First-principles data

r²SCAN predicts that TaMo3W2Al2 [I4mm] has a transverse elastic wave velocity in the polycrystal of 2.422 km/s and an elastic-constant Debye temperature T$_{D}$ of 323.4 K.
PBEsol predicts that intermetallic Cr$_{5}$Ir [P4/mmm, tetragonal] has a transverse elastic wave velocity in the polycrystal of 3.491 km/s and an elastic-constant Debye temperature T$_{D}$ of 511.4 K.
PET-OMAD-S (machine-learned potential) predicts that ordered MgSn$_{0.5}$Ge$_{0.5}$N$_{2}$ [Pc, monoclinic] has a transverse elastic wave velocity in the polycrystal of 3.840 km/s and an elastic-constant Debye temperature T$_{D}$ of 543.9 K.
SevenNet-0 (machine-learned potential) gives Li$_{3}$Al$_{2}$GaO$_{6}$ (lithium aluminum gallium oxide) [C2/m, monoclinic] a transverse elastic wave velocity in the polycrystal of 4.357 km/s and an elastic-constant Debye temperature T$_{D}$ of 703.6 K.
SevenNet-l3i5 (machine-learned potential) predicts that O$_{12}$SeW$_{3}$ [R-3, rhombohedral] has a transverse elastic wave velocity in the polycrystal of 3.757 km/s and an elastic-constant Debye temperature T$_{D}$ of 523.7 K.
MACE-MPA-0 (machine-learned potential) gives ordered GeTe$_{1.5}$S$_{0.5}$ [C2, monoclinic] (remark: doubtful: it relaxed to a cell whose proportions differ from the given one's by over 8%) a transverse elastic wave velocity in the polycrystal of 1.315 km/s and an elastic-constant Debye temperature T$_{D}$ of 136.1 K.
PET-OMAD-S (machine-learned potential) gives ordered Ag$_{2}$Al$_{0.5}$Ga$_{0.5}$BS$_{4}$ [C2, monoclinic] a transverse elastic wave velocity in the polycrystal of 2.154 km/s and an elastic-constant Debye temperature T$_{D}$ of 275.3 K.
r²SCAN gives CrTi$_{2}$ZrN$_{4}$ (chromium titanium zirconium nitride) [R3m, rhombohedral] a transverse elastic wave velocity in the polycrystal of 5.389 km/s and an elastic-constant Debye temperature T$_{D}$ of 825.3 K.
EAM (force field) predicts that Ta6Cu3Pd [Amm2] has a transverse elastic wave velocity in the polycrystal of 1.762 km/s and an elastic-constant Debye temperature T$_{D}$ of 233.1 K.
PET-OMat-S (machine-learned potential) predicts that Ta$_{2}$TiFe$_{3}$As$_{3}$ (tantalum titanium iron arsenide) [Amm2, orthorhombic] has a transverse elastic wave velocity in the polycrystal of 2.647 km/s and an elastic-constant Debye temperature T$_{D}$ of 367.2 K.
PET-OMat-S (machine-learned potential) gives Ni$_{3}$PtS$_{4}$ (nickel platinum sulfide) [Fmmm, orthorhombic] a transverse elastic wave velocity in the polycrystal of 2.098 km/s and an elastic-constant Debye temperature T$_{D}$ of 276.4 K.
PET-OMat-S (machine-learned potential) predicts that AsAu$_{3}$CsRb$_{2}$Sb [R3m, rhombohedral] has a transverse elastic wave velocity in the polycrystal of 0.874 km/s and an elastic-constant Debye temperature T$_{D}$ of 89.70 K.